DFT results

| formula | space group | case | theory | remark | result | lab value |
|---|---|---|---|---|---|---|
| intermetallic Fe2CuNi | P4/mmm, no. 123 | - | GGA-PBE | - | net spin moment 1.50 Bohr magnetons per atom | - |
| NiO (nickel monoxide) | Fm-3m, no. 225 | (001) facet, 10.2 Å film | GGA-PBEsol | not the ground state; doubtful | film thickness (nucleus to nucleus) 8.384 angstrom; shortest nearest-neighbor distance 1.934 angstrom | - |
| copper chromium bromide (CuCrBr4) | P2/m, no. 10 | two-dimensional (2D) nanosheet, 2 layers | rVV10 | - | mean nearest-neighbor separation 2.564 angstrom; vertical distance between the top and bottom atoms 9.076 angstrom; mean interlayer distance 5.982 angstrom | - |
| HfTiN2Cl2 | P21/m | sheet, 1 layer | rev-vdW-DF2 | - | valence band maximum below the vacuum level 6.61 eV | - |
| SiGe | C2/m, no. 12 | neutral Cu in an interstitial position, under -1% of biaxial strain in the (11-20) plane ({110} on the underlying cubic axes), 36-atom cell, Si-rich | GGA-PBE | doubtful: it includes the strain energy of another functional's geometry | formation enthalpy 1.62 eV | - |
| W3MoTe7Se | Pm, no. 6 | two-dimensional (2D) nanosheet, 2 layers | PBE+D3(BJ) | - | cleaving energy 0.58 J/m^2 | - |
| BiSbS3 | Cm, no. 8 | two-dimensional (2D) nanosheet, 1 layer | vdW-DF-cx | doubtful | valence band maximum below the vacuum level 6.11 eV | - |
| (11-20) InGaBAs3 surface | P3m1, no. 156 | 5.9 Å film | DFT-LDA | - | valence band maximum below the vacuum level 4.95 eV | - |
| BaTiSO2 | P4/mmm, no. 123 | - | r²SCAN | - | cell volume per atom 16.2 Å³/atom | - |
| Ga4Al2P3SbAs2 | Cm, no. 8 | - | MACE-MPA-0 (machine-learned potential) | - | bulk modulus B_0 74 GPa | - |
| In2PAs | P3m1 | Se substituting for As (site 2 of 3), 1 in 9 | BLYP+D3 | - | calculated E_LUMO − E_HOMO 0.000 eV | - |
| hafnium zirconium selenide (Hf4ZrSe10) | C2/m, no. 12 | - | PET-OMAD-S+D3(BJ) (machine-learned potential) | - | cell volume per atom 22.5 Å³/atom | - |
| rock-salt TiN | Fm-3m | (001) surface, 6.3 Å film | GGA-PBEsol | - | electronic density of states near the Fermi level (within about 0.2 eV) 0.398 states/eV per atom | - |
| indium gallium aluminum nitride (InGa4AlN6) | P3m1, no. 156 | neutral In-on-Ga antisite (site 3 of 4), 36-atom cell | GGA-PBE | - | mean radial displacement of the defect's first coordination shell (positive outward) 0.158 angstrom; maximum displacement of a host atom from its unrelaxed position 0.188 angstrom | - |
| (110) intermetallic CuAl7 surface | Pmmm, no. 47 | 11.4 Å film | MACE-MPA-0 (machine-learned potential) | - | specific surface energy 0.73 J/m^2 | - |
| Cd2SiGeAs4 | I-4, no. 82 | neutral As-on-Cd antisite (site 1 of 2), 32-atom cell, from the pure elements | PET-OMat-S (machine-learned potential) | - | formation enthalpy 1.47 eV | - |
| MnP2SnS6 | C2, no. 5 | - | DFT-LDA | - | direction-averaged hole mass m_h (harmonic mean) 0.969 m_e; maximum local spin moment 4.051 μ_B | - |
| Sr2MgWO6 (strontium magnesium tungstate) | Fm-3m, no. 225 | - | GGA-PBE | - | polycrystalline shear modulus in the Voigt-Reuss-Hill approximation 81.91 GPa; VRH-averaged elastic modulus E 203.3 GPa; stiffness matrix element C11 233.7 GPa; stiffness matrix element C12 79.31 GPa; stiffness matrix element C44 85.20 GPa | - |
| ZrPtSiGe | Pmm2, no. 25 | - | DFT-LDA | - | average distance between Ge and its 8 nearest neighbours 2.708 angstrom | - |
| Ge2Si | Imma | neutral Li interstitial, 30-atom cell, Ge-rich | GGA-PBEsol | - | formation enthalpy 0.15 eV | - |
| (110) intermetallic Ti4AgCu surface | P4/mmm, no. 123 | 8.2 Å film | optB88-vdW | - | electronic density of states near the Fermi level (within about 0.2 eV) 1.444 states/eV per atom | - |
| HfSnSiGeO8 | I-4 | - | r²SCAN+rVV10 | doubtful: it includes the strain energy of another functional's geometry | mixing enthalpy with respect to I-4 HfSnGe2O8 and I-4 HfSnSi2O8 10.38 meV atom⁻¹ | - |
| (010) Ge2NPO surface | Cc, no. 9 | 6.2 Å film | AM05 | doubtful: it includes the strain energy of another functional's geometry | specific surface energy 0.67 J/m^2 | - |
| Bi2SbAsSe3Te3 | Pm, no. 6 | - | HSE06+D3(BJ) | - | calculated band-gap energy 0.18 eV | - |
| (110) fluorite-type platinum dialuminide surface | Fm-3m, no. 225 | 12.6 Å film | DFT-LDA | doubtful | electronic density of states near the Fermi level (within about 0.2 eV) 0.395 states/eV per atom | - |
| barium lead tin oxide (BaPbSn2O6) | Amm2, no. 38 | neutral Pb-on-Sn antisite, 30-atom cell | GGA-PBE | - | mean radial displacement of the defect's first coordination shell (positive outward) 0.073 angstrom; maximum displacement of a host atom from its unrelaxed position 0.280 angstrom | - |
| rock-salt TaC | Fm-3m | (001) surface, 11.1 Å film | DFT-LDA | doubtful: it includes the strain energy of another functional's geometry | specific surface energy 2.03 J/m^2 | TaC (phase not stated): mean surface energy = 1.29 J/m² (1373 K) |
| lead tin oxide (PbSn3O8) | Cmmm, no. 65 | - | TPSS | doubtful: it includes the strain energy of another functional's geometry | E_f -1.57 eV atom⁻¹ | - |
| Ti2N2O | Cmc21 | - | DFT-LDA | - | average electron effective mass 0.90 m_e | - |
| intermetallic LiRuGa2 | Fm-3m, no. 225 | - | GGA-PBEsol | - | electronic density of states near the Fermi level (within about 0.2 eV) 0.436 states/eV per atom; average Fermi velocity 6.910 10⁵ m/s | - |
| intermetallic NiCuAl | P3m1, no. 156 | - | TPSS | - | electronic density of states near the Fermi level (within about 0.4 eV) 0.573 states/eV per atom | - |
| tantalum niobium boride (TaNbB2) | Amm2, no. 38 | - | AM05 | - | electronic density of states near the Fermi level (within about 0.2 eV) 0.225 states/eV per atom | - |